Simulation summary

We ran r2SCAN+rVV10 on orthorhombic BaYCuO<sub>3</sub> (space group Pnma, No. 62) and found that its net magnetization is 0.00 μB per atom.

When triclinic Co<sub>8</sub>(AsPO<sub>7</sub>)(P<sub>2</sub>O<sub>7</sub>)<sub>3</sub> (space group P1, No. 1) is calculated with r2SCAN+U, the average potential for lithium uptake down to 1.5 V is 2.81 V, the gravimetric Li capacity (1.5 V lower cut-off) is 465 mAh/g, the volume change on Li uptake down to 1.5 V is 35 % and the theoretical Co redox share of the capacity, assuming full reduction is 76 %.

When monoclinic Cr<sub>2</sub>CuAs<sub>2</sub> (space group P2<sub>1</sub>/m, No. 11) is calculated with r2SCAN+rVV10 (remark: the magnetic order is undecided), the maximum local moment m<sub>max</sub> is 3.20 μB, the net magnetization is 0.11 T and the absolute value of the spin polarization at E<sub>F</sub> is 18 %.

When tetragonal Ti<sub>4</sub>FeCoPd<sub>3</sub>Sn<sub>4</sub> (space group P4<sub>2</sub>mc, No. 105) is calculated with DFT-r2SCAN, the E<sub>f</sub> is -0.50 eV/atom.

When Ni2SiO4 (space group P63mc) is calculated with r2SCAN+U, the modulus of rigidity is 91 GPa and the Young's modulus is 235 GPa. Experiment gives Ni2SiO4 (olivine, Pnma) a shear modulus of 80.7 GPa (single crystal, 298 K, Hill average of single-crystal constants, Brillouin scattering).

We ran DFT-r2SCAN on hexagonal Zr<sub>5</sub>Pb<sub>3</sub>Si (10-10) (space group P6<sub>3</sub>/mcm, No. 193) and found that its vacuum work function is 4.22 eV.

We ran DFT-r2SCAN on monoclinic Cr<sub>2</sub>NiIn (space group C2/m, No. 12) and found that its maximum local moment m<sub>max</sub> is 3.00 μB, its net magnetization is 0.00 T and its absolute value of the spin polarization at E<sub>F</sub> is 0.00 %.

We ran DFT-r2SCAN on MoO (space group R-3m) and found that its theoretical density is 7.13 g/cm³, its cohesion energy is 5.48 eV/atom and its N(E<sub>F</sub>) is 0.457 per eV per atom.

When monoclinic B<sub>4</sub>C (111) (space group Cm, No. 8) is calculated with DFT-r2SCAN (remark: may be polar), the E<sub>surf</sub> is 3.23 J m⁻².

When orthorhombic LiFeSiO<sub>4</sub> (110) (space group C222<sub>1</sub>, No. 20) is calculated with DFT-r2SCAN, the E<sub>surf</sub> is 0.94 J m⁻².

When monoclinic Rh<sub>2</sub>GeS<sub>5</sub> (space group C2, No. 5) is calculated with r2SCAN+rVV10, the E<sub>f</sub> is -0.51 eV/atom.

When rhombohedral Al<sub>5</sub>C<sub>4</sub> (space group R3m, No. 160) (treated as non-magnetic) is calculated with DFT-r2SCAN, the E<sub>f</sub> is -0.06 eV/atom.